Calculated properties

Crystal & Space group & Functional & Remark & Result \\
\hline
MgCd(AsO4)F & C2/c, #15 & r2SCAN & has imaginary modes & most imaginary phonon frequency -21 cm-1; highest phonon frequency 891 cm-1; highest longitudinal phonon frequency at gamma 891 cm-1 \\
Co(SCN)2 (cobalt(II) thiocyanate) & C2/m, #12 & r2SCAN+rVV10 & has imaginary modes & most imaginary phonon frequency -98 cm-1; highest phonon frequency 2207 cm-1; highest longitudinal phonon frequency at gamma 2205 cm-1 \\
CaSiP2 & I-42d, #122 & r2SCAN & has imaginary modes & most imaginary phonon frequency -69 cm-1; highest phonon frequency 543 cm-1; highest longitudinal phonon frequency at gamma 543 cm-1 \\
Ba3Lu2O7 & I4/mmm & r2SCAN & has imaginary modes & most imaginary phonon frequency -56 cm-1 \\
lithium strontium niobium oxide Li2SrNb2O7 & I4/mmm, #139 & r2SCAN & has imaginary modes & most imaginary phonon frequency -106 cm-1; highest phonon frequency 901 cm-1; highest longitudinal phonon frequency at gamma 837 cm-1 \\
calcium hafnium tungsten oxide CaHf2WO8 & Cmmm, #65 & r2SCAN & has imaginary modes & most imaginary phonon frequency -16 cm-1; highest phonon frequency 883 cm-1 \\
Ca8Sb4H2O & I4/mmm, #139 & r2SCAN & has imaginary modes & most imaginary phonon frequency -63 cm-1; highest phonon frequency 1065 cm-1; highest longitudinal phonon frequency at gamma 1065 cm-1 \\
calcium lanthanum copper oxide CaLa2Cu2O6 & I4/mmm, #139 & r2SCAN & has imaginary modes & most imaginary phonon frequency -70 cm-1; highest phonon frequency 691 cm-1; highest longitudinal phonon frequency at gamma 691 cm-1 \\
SrCrTi(PO4)3 & R3c & r2SCAN+U & has imaginary modes & most imaginary phonon frequency -47 cm-1; highest phonon frequency 1240 cm-1; highest longitudinal phonon frequency at gamma 1240 cm-1 \\
Sr4Al6CrO16 & I-4m2 & r2SCAN & has imaginary modes & most imaginary phonon frequency -67 cm-1; highest phonon frequency 1004 cm-1; highest longitudinal phonon frequency at gamma 992 cm-1 \\
AgSeF6 & P312 & r2SCAN & has imaginary modes & most imaginary phonon frequency -86 cm-1 \\
barium calcium titanium oxide BaCa2Ti2O7 & I4/mmm, #139 & r2SCAN & has imaginary modes & most imaginary phonon frequency -111 cm-1; highest phonon frequency 810 cm-1; highest longitudinal phonon frequency at gamma 773 cm-1 \\
strontium gallium bromide SrGa2Br8 & C2/m, #12 & r2SCAN+rVV10 & has imaginary modes & most imaginary phonon frequency -37 cm-1; highest phonon frequency 311 cm-1; highest longitudinal phonon frequency at gamma 311 cm-1 \\
NiMn(SeO4)2 & P-3m1, #164 & r2SCAN+U & has imaginary modes & most imaginary phonon frequency -18 cm-1; highest phonon frequency 990 cm-1; highest longitudinal phonon frequency at gamma 987 cm-1 \\
NaLiCO3 & P-62m & r2SCAN & has imaginary modes & most imaginary phonon frequency -58 cm-1; highest phonon frequency 1589 cm-1; highest longitudinal phonon frequency at gamma 1589 cm-1 \\
magnesium niobium fluoride MgNbF6 & C2/m, #12 & r2SCAN & has imaginary modes & most imaginary phonon frequency -21 cm-1; highest phonon frequency 690 cm-1; highest longitudinal phonon frequency at gamma 690 cm-1 \\